{"formula": "PdSrP", "sg": "P63/mmc, No. 194", "xc": "DFT (r2SCAN)", "resistivity ρ at 300 K [μΩ·cm]": 26.9}
{"formula": "LaIn", "sg": "Imma", "xc": "DFT-PBEsol", "resistivity ρ at 300 K [μΩ·cm]": 28.1}
{"formula": "RuO2", "sg": "P42/mnm, No. 136", "case": "+1.5% axial strain in the [100] direction", "xc": "DFT-PBEsol", "resistivity ρ at 300 K [μΩ·cm]": 40.1, "experiment": "unstrained RuO2 (P42/mnm): resistivity 35 μΩ cm"}
{"formula": "CuSrSi", "sg": "P4/nmm, No. 129", "case": "fixed SrIrSi cell", "xc": "DFT (r2SCAN)", "resistivity ρ at 300 K [μΩ·cm]": 39.6}
{"formula": "Mo4Pt3Cu", "sg": "Cmm2", "xc": "DFT (r2SCAN)", "resistivity ρ at 300 K [μΩ·cm]": 31.5}
{"formula": "Ir3RuSc4", "sg": "I4/mmm, No. 139", "xc": "DFT (r2SCAN)", "resistivity ρ at 300 K [μΩ·cm]": 3.2}
{"formula": "W3Ta2Ti", "sg": "Cmm2, No. 35", "xc": "DFT-PBEsol", "resistivity ρ at 300 K [μΩ·cm]": 25.0}
{"formula": "Cd2LaZn3", "sg": "P6/mmm", "case": "on the lattice of Mg2LaZn3", "xc": "DFT-PBEsol", "resistivity ρ at 300 K [μΩ·cm]": 92.2}